Computed values

An O atom (bonded to 4 In; 2.36 Å from the defect) at interstitial H (charge +1; as a hydroxyl; nearest metals Ga at 2.3 Å, In at 2.7 Å, In at 2.7 Å, In at 2.9 Å and In at 2.9 Å) in amorphous In-Ga-Zn oxide (In:Ga:Zn = 3:1:2) was studied in HSE06 on r2SCAN geometries (remark: such values missed their lab check; a learned potential made the glass; includes a lasting rearrangement of the glass), where its ¹⁷O C_Q equals -2.99 MHz.
Within HSE06 on r2SCAN geometries, an In atom (bonded to 6 O at 2.10 to 2.33 Å) in amorphous multicomponent oxide with In, Ga and Zn cations in a mole ratio of 3:1:1 (defect-free, quenched sample 8) (remark: such values missed their lab check, which had only other elements; a learned potential made the glass; the sign means little, as η is near 1) is found to have a ¹¹⁵In NQCC (C_Q) of -243 MHz.
Within r2SCAN meta-GGA, an O vacancy near the interface of SiO2 on the polar faces of Al0.25Ga0.75N (1.4 Å into the amorphous SiO2 from interface 1, the metal face, (0001), of Al0.25Ga0.75N against SiO2, total charge +1, reaction: H in the O vacancy → the vacancy + H on a nearby anion) (remark: one path at one site in one model; the products have a lower arrangement; only H's modes are counted; not checked against measurements) is found to have a change in forward barrier height due to zero-point energy, for hydrogen of -0.088 eV, a zero-point vibrational energy (ZPVE) correction to the forward barrier height, deuterium case of -0.062 eV, a ΔE_ZPE,rev (H) of -0.165 eV, a ZPVE correction to the reverse reaction barrier with D of -0.117 eV, a change in reaction energy due to zero-point energy, for hydrogen of 0.077 eV and a zero-point vibrational energy (ZPVE) correction to the energy of reaction, deuterium case of 0.055 eV.
thermal ALD of Ni2Al3 on Al-terminated Ni2Al3(10-11) from Ni(dmap)2, then Al(CH3)3, then H2 (doses: 10 Pa for 2 s then 100 Pa for 10 s then 100 Pa for 10 s, with 5 s purges, dmap: 1-dimethylamino-2-propoxide) was studied in a mean-field microkinetic model on r2SCAN+rVV10//rev-vdW-DF2 (worse than guessing on published processes) (remark: this model missed its lab check; growth from the precursor alone may be false; the precursor already loosens a ligand as it lands; the model has no sink for the precursor's carbon, so any that stays limits growth; saturation is unsure, as dense layers rebuild the surface; the cycles deposit an excess of the co-reactant's metal, off the film's composition, with solid Al2O3 favoured; the co-reactant alone keeps depositing its own metal), where its net Al loading per cycle at T = 400 °C equals 67 atoms/nm² and its net Ni loading per cycle at T = 400 °C equals 1.9 atoms/nm².
The complex formed by yttrium at the aluminum position and zirconium at the aluminum position (Y_Al–Zr_Al) in α-aluminium oxide (charge -1, spin 1, about C1 symmetry, nucleus: Al with 6 O at 1.84 to 2.02 Å, 3.55 Å from the atom with the most spin) was studied in HSE06 hybrid DFT (remark: the isotropic part lacks core polarization), where its ²⁷Al isotropic hyperfine coupling constant equals 10.2 MHz and its ²⁷Al anisotropic hyperfine constant b (A∥ = a + 2b) equals 0.63 MHz.
Within DD-PBE0 on HSE06 geometries, Ti on Al's site next to interstitial H in wurtzite AlN (space group P63mc) (charge -1, spin 1/2, about Cs symmetry, nucleus: Al with 4 N at 1.83 to 1.91 Å, 3.17 Å from the atom with the most spin, mean of 2 alike) is found to have a Voronoi spin population of the atom of 0.005 electrons.
Within HSE06 hybrid DFT, a vacancy of Zr in ZrSiO4 (space group I41/amd) (net spin 1 μB at charge -3 and 0 μB at charge -4) (remark: one charge is never the lowest (negative U); the carrier changes its orbital on the way; from an extrapolated curve; such barriers missed their lab check, and real ones can be far lower) is found to have a classical thermal barrier for hole capture from the 1D configuration-coordinate model, starting charge state -4 of 0.05 eV.
one Ru atom coadsorbed with 0.25 monolayer of Cl on Cu(111) was studied in r2SCAN+rVV10 (remark: this method missed its lab check on metal adatoms; the adatom is metastable, as it's lower once it enters or rearranges the surface; the added element's arrangement is assumed), where its adsorption energy relative to the free atom (negative = bound) equals -4.417 eV.